Compound, Symmetry, Case, Functional, Result
YPd2Zn4, P42/mnm, "neutral vacancy on the palladium sublattice (VPd), simulation box of 28 atoms", PBEsol, "near-Fermi-level density of states (DOS, window half-width ≈ 0.4 eV) 0.393 states/eV per atom"
ZrPdAg, P4/nmm, "vanadium at the zirconium position, 1 out of 8", LDA, "near-Fermi-level density of states (DOS, window half-width ≈ 0.4 eV) 0.605 states/eV per atom"
Y3Ir2In4, P-6, "Au substituting for Ir (next to 3 In and 6 Y), 25% Au", r²SCAN+D3(BJ)-ATM, "near-Fermi-level density of states (DOS, window half-width ≈ 0.4 eV) 0.470 states/eV per atom"
Ca2Pd3AuGa4, P-4m2, -, r2SCAN, "near-Fermi-level density of states (DOS, window half-width ≈ 0.4 eV) 0.493 states/eV per atom"
Pt6Cu5Al, C2/m, "cobalt at the copper position (CoCu) (site 3 of 3), 1 out of 15", optB88-vdW, "near-Fermi-level density of states (DOS, window half-width ≈ 0.4 eV) 0.632 states/eV per atom; spin polarisation near the Fermi level -14.34 %; total spin moment per cell 2.562 Bohr magnetons; maximum spin magnetic moment on a single atom 1.799 Bohr magnetons"
Y3Au7Ga4, P-1, -, r2SCAN, "near-Fermi-level density of states (DOS, window half-width ≈ 0.4 eV) 0.452 states/eV per atom"
Ir5Al, Cmmm, "platinum at the iridium position (PtIr) (site 1 of 3), 1 out of 30", LDA, "near-Fermi-level density of states (DOS, window half-width ≈ 0.4 eV) 0.872 states/eV per atom"
Mo3Al8, C2/m, -, r2SCAN, "near-Fermi-level density of states (DOS, window half-width ≈ 0.4 eV) 0.163 states/eV per atom"
hexagonal Laves phase Be2W, -, "neutral hydrogen interstitial (H(i)), simulation box of 36 atoms", r2SCAN, "near-Fermi-level density of states (DOS, window half-width ≈ 0.4 eV) 0.191 states/eV per atom"
Pt2Si, P31m, -, r2SCAN, "near-Fermi-level density of states (DOS, window half-width ≈ 0.4 eV) 0.178 states/eV per atom"
Ba3Mn2CoO9, R3m, "neutral vacancy on the oxygen sublattice (VO) (site 1 of 3), simulation box of 30 atoms", PBEsol, "near-Fermi-level density of states (DOS, window half-width ≈ 0.4 eV) 0.350 states/eV per atom; total spin moment per cell 0.000 Bohr magnetons; maximum spin magnetic moment on a single atom 2.320 Bohr magnetons"
LaYSeS, R3m, "neutral vacancy on the yttrium sublattice (VY), simulation box of 28 atoms", r²SCAN+SOC, "near-Fermi-level density of states (DOS, window half-width ≈ 0.4 eV) 0.416 states/eV per atom"